DFT results

formula	symmetry	functional	result
Ho5Co4Si14	P21/c	r²SCAN	resistivity times mean free path along worst axis 126 ×10⁻¹⁶ Ω m²; spin polarisation of current 19 %
LaCoRh2B (lanthanum cobalt rhodium boride)	P4/mmm, #123	r²SCAN	resistivity times mean free path along worst axis 26.9 ×10⁻¹⁶ Ω m²; spin polarisation of current -31 %
ordered ScPtGa0.5Al1.5	Cm, #8	r²SCAN	resistivity times mean free path along worst axis 31.2 ×10⁻¹⁶ Ω m²
CaPd5Au6 intermetallic	Cmmm, #65	r²SCAN	resistivity times mean free path along worst axis 22.5 ×10⁻¹⁶ Ω m²
MgAg14Au intermetallic	Amm2, #38	r²SCAN	resistivity times mean free path along worst axis 13.3 ×10⁻¹⁶ Ω m²
NbNiSi2	P4/nmm	r²SCAN	resistivity times mean free path along worst axis 50.2 ×10⁻¹⁶ Ω m²
Ta2Sb5S12	C2/m	r2SCAN+rVV10	resistivity times mean free path along worst axis 337 ×10⁻¹⁶ Ω m²
YbMnIrGe2 (ytterbium manganese iridium germanide)	I-4m2, #119	r²SCAN	resistivity times mean free path along worst axis 29.7 ×10⁻¹⁶ Ω m²; spin polarisation of current 22 %
Mg4Ag4Zn3 intermetallic	I4/mmm, #139	r²SCAN	resistivity times mean free path along worst axis 15.0 ×10⁻¹⁶ Ω m²
Ni6ZnAl intermetallic	P-6m2, #187	r²SCAN	resistivity times mean free path along worst axis 16.5 ×10⁻¹⁶ Ω m²; spin polarisation of current 46 %
Mn3CoRh2As3 (manganese cobalt rhodium arsenide)	Amm2, #38	r²SCAN	resistivity times mean free path along worst axis 28.8 ×10⁻¹⁶ Ω m²; spin polarisation of current 25 %
SrLaSn2 intermetallic	Pmc2_1, #26	r²SCAN	resistivity times mean free path along worst axis 73.3 ×10⁻¹⁶ Ω m²; spin polarisation of current 29 %
C3N3Sn2Zr8	P-3m1, #164	r²SCAN	resistivity times mean free path along worst axis 38.1 ×10⁻¹⁶ Ω m²
LuPtIn intermetallic	P-62m, #189	r²SCAN	resistivity times mean free path along worst axis 22.4 ×10⁻¹⁶ Ω m²
Pt9AgZn2 intermetallic	P4/mmm, #123	r²SCAN	resistivity times mean free path along worst axis 9.90 ×10⁻¹⁶ Ω m²
AgAu2Bi	P4/mmm	r²SCAN	resistivity times mean free path along worst axis 12.1 ×10⁻¹⁶ Ω m²
ordered Hf2In0.5Al0.5	C2/m, #12	r²SCAN	resistivity times mean free path along worst axis 38.7 ×10⁻¹⁶ Ω m²
RhPt2Ga8	C2/m	r²SCAN	resistivity times mean free path along worst axis 18.5 ×10⁻¹⁶ Ω m²
Ti4NiSi (titanium nickel silicide)	P4/mcc, #124	r²SCAN	resistivity times mean free path along worst axis 25.7 ×10⁻¹⁶ Ω m²
MoFeNi6 intermetallic	P4/mmm, #123	r²SCAN	resistivity times mean free path along worst axis 16.8 ×10⁻¹⁶ Ω m²; spin polarisation of current 45 %
SrAgSn4 intermetallic	P2_1/m, #11	r²SCAN	resistivity times mean free path along worst axis 19.4 ×10⁻¹⁶ Ω m²
Cr2CoRh9 intermetallic	P4/mmm, #123	r²SCAN	resistivity times mean free path along worst axis 7.76 ×10⁻¹⁶ Ω m²; spin polarisation of current 18 %
BaLaCr2O8 (barium lanthanum chromium oxide)	C2, #5	r2SCAN+U	resistivity times mean free path along worst axis 655 ×10⁻¹⁶ Ω m²; spin polarisation of current 100 %
AgTa3S6 (silver tantalum sulfide)	P6_3/mcm, #193	r²SCAN	resistivity times mean free path along worst axis 223 ×10⁻¹⁶ Ω m²
NiCuZn4	C2/m	r²SCAN	resistivity times mean free path along worst axis 11.9 ×10⁻¹⁶ Ω m²
Mg3Ru2IrSn3 intermetallic	P-62m, #189	r²SCAN	resistivity times mean free path along worst axis 22.9 ×10⁻¹⁶ Ω m²
PdAu2O4 (palladium gold oxide)	P4/ncc, #130	r²SCAN	resistivity times mean free path along worst axis 118 ×10⁻¹⁶ Ω m²
KRh2Se4 (potassium rhodium selenide)	P2/m, #10	r2SCAN+rVV10	resistivity times mean free path along worst axis 94.8 ×10⁻¹⁶ Ω m²
Ca2Ag3Ge2	C2/m	r²SCAN	resistivity times mean free path along worst axis 47.8 ×10⁻¹⁶ Ω m²
Hf5TiN5 (hafnium titanium nitride)	C2/m, #12	r²SCAN	resistivity times mean free path along worst axis 21.5 ×10⁻¹⁶ Ω m²
LiNi6Si6 (lithium nickel silicide)	P6/mmm, #191	r²SCAN	resistivity times mean free path along worst axis 41.8 ×10⁻¹⁶ Ω m²
BaSrAu3 intermetallic	Cmcm, #63	r²SCAN	resistivity times mean free path along worst axis 33.4 ×10⁻¹⁶ Ω m²